First-principles data

1. barium cyanamide (BaCN2) (space group #140): r2SCAN+rVV10 net spin moment 0.00 Bohr magnetons per atom
2. Sc6HfB8N2Cl (space group #160): r2SCAN volume per atom 11.1 Å^3/atom
3. Zr2N2Po (space group #11), temperature: 300, doping: 20: r2SCAN theoretical bandgap including spin-orbit coupling (negative if the bands overlap) 0.24 eV
4. (10-14)-oriented Sc2GeSe surface (space group #166): RPBE ΔE_H (RPBE) 0.10 eV
5. KBiTe2 (space group #166): the study of doping limits (r2SCAN+rVV10, against HSE06's band edges) p-type Fermi-level pinning energy above the valence-band maximum 0.47 eV, upper limit of the Fermi level under n-type doping, measured down from the CBM 0.04 eV
6. (001)-oriented TiMoTe surface (space group #139): r2SCAN surface energy γ 0.47 J/m²
7. Ta2V3S8 (space group #12): r2SCAN formation energy per atom -1.25 eV/atom
8. bismuth oxide (Bi2O3) (space group #146), (11-20) surface plane: r2SCAN (remark: perhaps lowered by a distortion) surface energy γ 0.49 J/m²
9. (10-12)-oriented CaYGa4 surface (space group #191): r2SCAN surface energy γ 1.00 J/m²
10. OsAsSe (space group P21/c), (100) surface: r2SCAN+rVV10 surface energy γ 1.49 J/m²
11. Cu2CdGeTeS3 (space group Cm), (111) surface: r2SCAN surface energy γ 0.43 J/m²
12. TaMoB2 (space group #38), neutral vacancy on the B sublattice: r2SCAN energy to create a vacancy of the most electronegative constituent 1.44 eV, total magnetic moment change ΔM upon vacancy formation 0.00 Bohr magnetons